Calculated properties

Within PET-OMAD-S (machine-learned potential), lead niobate (PbNb2O6) [R3] ((0001)-plane biaxial strain: +0.5%) is found to have an energy difference ΔE with respect to the unstrained lattice of 0.427 meV atom⁻¹ and an average in-plane stress (tensile positive) of 0.981 GPa. Within r²SCAN+rVV10, GeBiSb3S7 [P3m1] (under an applied pressure of 2 GPa) is found to have an atomic volume of 22.8 A^3/atom. lutetium oxide fluoride (LuOF) [R-3m] was studied in PET-OMat-S (machine-learned potential), where its lowest Γ-point phonon frequency excluding acoustic modes (imaginary reported as negative) equals 98.87 cm⁻¹. Ba2SrSO6 [Fm-3m] was studied in HSE06@PBE, where its calculated min. direct gap equals 5.669 eV. Within revPBE+D3, SnSiO4 [P2_1] (remark: doubtful: it includes the strain energy of another functional's geometry) is found to have a formation energy of -1.93 eV/atom. Within PET-OMat-S (machine-learned potential), GaIn5P3As3 [P3m1] is found to have a lowest Γ-point phonon frequency excluding acoustic modes (imaginary reported as negative) of 30.76 cm⁻¹. Within GW (G0W0@PBE), lithium bromide (LiBr) [Fm-3m] (keeping the LiCl lattice) is found to have a calculated min. direct gap of 8.293 eV. Measurements on unstrained LiBr (NaCl structure, Fm-3m) find a band gap of 7.6 eV. Within PBE, SnGeSi2O8 [C2] ((001)-plane biaxial strain: +1.5%) is found to have a calculated min. direct gap of 3.328 eV.